trigonal NbMoCSi in P3m1, P3m1 atomic arrangement with 57% mixed pairs / SevenNet-0 (machine-learned potential) / energy of formation: -0.33 eV per atom
tetragonal La3Ge2N3O4 in I-4m2 / PBE / energy of formation: -1.77 eV per atom